| Formula | Symmetry | System | Theory | Result |
|---|---|---|---|---|
| NiWSe₄ | P2/c | - | GGA-PBEsol | density of states within about 0.4 eV of the Fermi energy 0.626 states/eV per atom; Voigt–Reuss–Hill shear modulus 35.55 GPa; Young's modulus (Voigt–Reuss–Hill average) 95.79 GPa; Poisson's ratio from the Hill-averaged bulk and shear moduli 0.347; polycrystalline longitudinal elastic wave velocity v_l 4.258 km/s; transverse elastic wave velocity in the polycrystal 2.061 km/s |
| In₄Te₃N | Pm3̄m | - | TPSS | density of states within about 0.4 eV of the Fermi energy 0.415 states/eV per atom |
| Y2TaNbSe8 | C2 | - | GGA-PBEsol | density of states within about 0.4 eV of the Fermi energy 0.143 states/eV per atom; Voigt–Reuss–Hill shear modulus 28.09 GPa; Young's modulus (Voigt–Reuss–Hill average) 74.09 GPa; Poisson's ratio from the Hill-averaged bulk and shear moduli 0.319; polycrystalline longitudinal elastic wave velocity v_l 4.103 km/s; transverse elastic wave velocity in the polycrystal 2.116 km/s |
| Ta₂Nb₄Mo₅W | Cm | - | HSEsol | density of states within about 0.4 eV of the Fermi energy 0.596 states/eV per atom; energy relative to the composition-weighted average of TaNb₂Mo₃ and TaNb₂W₃ in their P2/m forms -0.090 meV/atom |
| Zr₈TaW | P1̄ | - | vdW-DF3-opt1 | density of states within about 0.4 eV of the Fermi energy 1.393 states/eV per atom |
| AuCu₄Sn₃ | Pmm2 | - | optB86b-vdW | density of states within about 0.4 eV of the Fermi energy 0.399 states/eV per atom |
| CdGe₂ | R3̄m | - | HSEsol+SOC | density of states within about 0.4 eV of the Fermi energy 0.255 states/eV per atom |
| L12 PtCu₃ | - | - | BEEF-vdW | density of states within about 0.4 eV of the Fermi energy 0.442 states/eV per atom |
| Ca2MgPd2 | C2/m | - | GGA-PBEsol | density of states within about 0.4 eV of the Fermi energy 0.419 states/eV per atom |
| Pd6Pt2Ag | Immm | - | r²SCAN | density of states within about 0.4 eV of the Fermi energy 1.422 states/eV per atom; maximum zone-centre vibrational frequency of the computational cell 190.1 cm⁻¹; energy relative to the composition-weighted average of Pt₈Ag and Pd₈Ag in their I4/mmm forms -17.06 meV/atom |
| VAu₅ | P2/m | +1.5% biaxial strain in the (001) plane, other dimensions held | optB88-vdW | density of states within about 0.4 eV of the Fermi energy 0.655 states/eV per atom; maximum local spin moment 2.693 μB |
| TiTaMnRu | Cmm2 | - | r²SCAN+rVV10 | density of states within about 0.4 eV of the Fermi energy 0.246 states/eV per atom |
| Cu₂PdSn | P4/mmm | - | GGA-PBEsol | density of states within about 0.4 eV of the Fermi energy 0.390 states/eV per atom; Voigt–Reuss–Hill shear modulus 45.27 GPa; Young's modulus (Voigt–Reuss–Hill average) 123.3 GPa; maximum zone-centre vibrational frequency of the computational cell 223.3 cm⁻¹; energy relative to the composition-weighted average of Pd₃Sn and Cu₃Sn in their Pm3̄m forms -30.27 meV/atom; Poisson's ratio from the Hill-averaged bulk and shear moduli 0.362 |
| BaSr3Ni4Si4 | I4mm | at 1 GPa | GGA-PBEsol | density of states within about 0.4 eV of the Fermi energy 0.688 states/eV per atom |
| HfTi₂InC | P4/mmm | - | DFT-LDA | density of states within about 0.4 eV of the Fermi energy 0.743 states/eV per atom |
| Mg₂CdSc₆Hg₃ | Cmmm | on the lattice of Mg2CdSc6Zn3 | DFT-LDA | density of states within about 0.4 eV of the Fermi energy 1.003 states/eV per atom |
| Ta2NbAu | P4/mmm | - | LDA (VWN) | density of states within about 0.4 eV of the Fermi energy 0.878 states/eV per atom |
| LiLuZn | P6̄2m | - | HSE | density of states within about 0.4 eV of the Fermi energy 0.605 states/eV per atom |
| NbIr₃ | P6₃/mmc | - | r²SCAN+SOC | density of states within about 0.4 eV of the Fermi energy 0.393 states/eV per atom |
| SnPbGeCSi8 | P1 | - | TM | density of states within about 0.4 eV of the Fermi energy 0.123 states/eV per atom |
| ZnHfBi | P4/nmm | - | r²SCAN+D3(BJ) | density of states within about 0.4 eV of the Fermi energy 0.407 states/eV per atom |
| V4FeW3 | Im-3m | - | r²SCAN | density of states within about 0.4 eV of the Fermi energy 0.569 states/eV per atom; maximum zone-centre vibrational frequency of the computational cell 326.2 cm⁻¹ |
| Zr₃C | C2/m | - | HISS | density of states within about 0.4 eV of the Fermi energy 0.596 states/eV per atom |
| Pt₄Te₃SSe₄ | Cm | - | DFT-LDA | density of states within about 0.4 eV of the Fermi energy 0.321 states/eV per atom |
| TiMoGeC3 | P3m1 | - | MS-B86bl | density of states within about 0.4 eV of the Fermi energy 0.176 states/eV per atom |
| Cr₄Pd | Fmmm | - | GGA-PBEsol | density of states within about 0.4 eV of the Fermi energy 1.022 states/eV per atom; maximum zone-centre vibrational frequency of the computational cell 341.8 cm⁻¹ |
| Mg2NbPd3 | P4/mmm | - | r²SCAN+D3(BJ)+SOC | density of states within about 0.4 eV of the Fermi energy 0.412 states/eV per atom |
| Ti₂NbAl₉ | Fmmm | - | rev-vdW-DF2 | density of states within about 0.4 eV of the Fermi energy 0.363 states/eV per atom |
| ZrNbMoN₃ | P3̄m1 | - | HSE | density of states within about 0.4 eV of the Fermi energy 0.336 states/eV per atom |
| cubic lutetium dihydride | - | - | r²SCAN | density of states within about 0.4 eV of the Fermi energy 0.181 states/eV per atom; ħω_p (directional average) 5.279 eV; mean ρ_0 × λ over crystal directions 13.88 10⁻¹⁶ Ω m² |
| IrRhPt₁₀ | C2/m | +4.5% biaxial strain in the (001) plane | DFT-LDA | density of states within about 0.4 eV of the Fermi energy 1.572 states/eV per atom |
| HfTaGe | I4/mmm | - | GAM | density of states within about 0.4 eV of the Fermi energy 0.447 states/eV per atom |